First-principles data

At the r2SCAN level, the TlLi2AsS4(100) surface in I-42m, no. 121 (16.5 Å film) shows an E_surf of 0.3 J/m².

At the r²SCAN+rVV10 level, Ge2PtSe2Te2 in C2/m, no. 12 (remark: doubtful: it includes the strain energy of another functional's geometry) shows an E_form of -0.3 eV per atom.

According to mBEEF, the BeK2Rb2As2(11-20) surface in R-3m, no. 166 (14.2 Å film) (remark: doubtful: it includes the strain energy of another functional's geometry) has an E_surf of 0.3 J/m².

At the PBEsol level, the CuNdSi(11-20) surface in P6_3/mmc, no. 194 (4.1 Å film) shows a mean nearest-neighbour (NN) spacing of 2.502 Å, a slab thickness between the outermost nuclei of 2.038 Å and a smallest interatomic separation of 2.307 Å.

According to SevenNet-0 (machine-learned potential), a Ga-for-Co substitution in L12 Co3Ti in Pm-3m, no. 221 (1 in 24) has a substitution energy of -0.6 eV.

At the HSE03 level, the (10-10) surface of Mg3La3AuIn2 in P-62m (19.9 Å film) shows a density of states N(E) averaged over approximately E_F ± 0.2 eV of 0.840 states/eV per atom.

At the r2SCAN level, Fe substituting for Cu in gamma-TiCu in P4/nmm (1 in 16) shows a density of states N(E) averaged over approximately E_F ± 0.4 eV of 0.626 states/eV per atom, a spin polarization near the Fermi level of -6.38 %, a net spin magnetization integrated over the cell of 1.445 μ_B and a maximum local spin moment of 2.158 μ_B.

At the PBEsol level, TaNb6Ru7 in C2/m (remark: without LO-TO splitting) shows a top zone-centre optical mode of 255 1/cm.

At the r2SCAN level, the CuY2Te(100) surface in Cmcm, no. 63 (8.1 Å film) shows a work function φ of 3.3 eV.

According to PBEsol, the RuSrGe3(10-10) surface in P6_3/mmc, no. 194 (10.6 Å film) has a work function φ of 3.7 eV.

According to MACE-MPA-0 (machine-learned potential), CoCr5Mn3 in Imm2, no. 44 has a K_0 of 121 GPa.

According to r2SCAN, the Ni6Sc2B(111) surface in Fm-3m, no. 225 (8.6 Å film) has a mean nearest-neighbour (NN) spacing of 2.095 Å, a slab thickness between the outermost nuclei of 6.737 Å and a smallest interatomic separation of 1.932 Å.